DFT results

Crystal	Case	Theory	Remark	Result
reaction N(CH3)2* + N2H4* → HN(CH3)2* + NH2NH* on Mo/N-terminated β-Mo2N(001)	-	optB88-vdW//rev-vdW-DF2	not checked against measurements	energy of reaction with all species adsorbed separately -0.62 eV
Rh(111): cyclo[CCH2CH2CH(O)CHCH2CH2CH]* → cyclo[CCH(O)CH2CH2CCHCH2CH2]* + H*	-	r2SCAN+rVV10//rev-vdW-DF2	not checked against measurements; the slab's lower magnetic state isn't used	energy of reaction with all species adsorbed separately -0.46 eV
F/Si(100)-(2×1) with F-Si-Si-F dimers	etch step (*Si)2(*SiF)SiF + HF(g) → (*Si)2SiF2 + *SiHF (HF breaking the Si-Si dimer bond; doped with As; As in place of a subsurface Si, two bonds from the site), 1.18 nm² surface cell	r2SCAN+rVV10	not checked against measurements; a state is metallic, and so sensitive to the k-mesh; for very heavy doping, and the dopant's effect is uncertain by about 0.1 eV	energy of the product state with respect to the non-interacting reactants -1.57 eV
bare Ru(0001)	reaction PhCOOH → C7H5O2* + H* (by C-H scission; PhCOOH = benzoic acid), 1.01 nm² cell	RPBE//r2SCAN+rVV10	not checked against measurements	ΔE, separated reactants → adsorbed products -0.03 eV
the reaction N2H4* → NH2NH* + H* on Mo(321)	-	rev-vdW-DF2	not checked against measurements	energy of reaction with all species adsorbed separately -1.14 eV
clean, unfunctionalized surface of amorphous HfO2	reaction [C2H6N]* + MoO2Cl2 → Cl* + [C2H6N]MoO2Cl at a full inhibitor layer of (dimethylamino)trimethylsilane (bound by SiMe3(NMe2) → SiC3H9* + C2H6N*; 0.8 per nm²), 1.19 nm² supercell	r2SCAN+rVV10	not checked against measurements; one patch of a glass that a learned potential made	overall energy change of reaction from isolated reactants to isolated products -0.79 eV
amorphous Si3N4 with surface densities of 4.3 NH2 and 4.3 NH per nm²	reaction [C4H10O3Si]H* + HfCp(NMe2)3 → [C4H10O3Si]Hf(C5H5)(NMe2)2* + HNMe2 (HfCp(NMe2)3 = (cyclopentadienyl)tris(dimethylamido)hafnium) at a full inhibitor layer of butyltrihydroxysilane (bound by Si(nBu)(OH)3 + NH2* → SiC4H11O3* + NH3; 3.4 per nm²), 1.16 nm² supercell	HSE06-D3(BJ)//r2SCAN+rVV10	not checked against measurements; its edge-sharing tetrahedra may be unusually reactive; one patch of a glass that a learned potential made; the separated products may be too high; the slab has a lower form	overall energy change of reaction from isolated reactants to isolated products -0.60 eV
reaction Ti(CH3CH(CH3)O)3* → Ti(CH3CH(CH3)O)2* + CH3CH(CH3)O* on N/Ti-terminated TiN(100)	-	optB88-vdW//rev-vdW-DF2	this method puts whole depositions too far uphill	energy of reaction with all species adsorbed separately 0.82 eV
SiClCH3(ads) → SiCH3(ads) + Cl(ads) on TiSi(210) (Si termination, b < c < a setting)	-	r2SCAN+rVV10//rev-vdW-DF2	not checked against measurements	energy of reaction with all species adsorbed separately 0.21 eV
the reaction AlH(N(CH3)3)* → Al(N(CH3)3)* + H* on W(110)	-	RPBE//rev-vdW-DF2	this method puts whole depositions too far uphill	energy of reaction with all species adsorbed separately -0.22 eV
amorphous SiO2 with 4.1 OH per nm²	reaction O-H* + Ru(EtCp)2 → O-Ru(EtCp)* + EtCpH (Ru(EtCp)2 = bis(ethylcyclopentadienyl)ruthenium) at a full inhibitor layer of CF3COOH (bound by CF3COOH + OH* → C2O2F3* + H2O; 3.4 per nm²), 1.45 nm² cell	HSE06-D3(BJ)//r2SCAN+rVV10	not checked against measurements; one patch of a glass that a learned potential made; the separated products may be too high; the slab has a lower form	overall energy change of reaction from isolated reactants to isolated products 2.55 eV
reaction of an adsorbed hydrogen atom with IrH* to yield H2* and an adsorbed iridium atom on the Si-terminated IrSi(011) facet (unit cell with b < a < c)	-	optB88-vdW//rev-vdW-DF2	this method puts whole depositions too far uphill	energy of reaction with all species adsorbed separately 0.73 eV